Computed values

ωB97M-V/SMD//B3LYP-D4 predicts that the aqueous cleavage of the Si-O bond of Si(CH(CH3)2)(OH)2-OSiH3 (a cluster model of a low-k film or a silane's monolayer) by water (helped by H3PO4) (3 further explicit waters, etchant at 1 mol/L, associative path) (remark: this method missed its lab check; the change with temperature is unreliable) has an activation free energy at 80 °C (largest rise from the reactants or any earlier minimum) of 113.1 kJ/mol, a decadic logarithm of the Eyring–Polanyi rate per bond in s⁻¹ at 80 °C with etchant at 1 mol dm⁻³ of -3.9, an activation free energy at 160 °C (largest rise from the reactants or any earlier minimum) of 131.8 kJ/mol and a decadic logarithm of the Eyring–Polanyi rate per bond in s⁻¹ at 160 °C with etchant at 1 mol dm⁻³ of -2.9.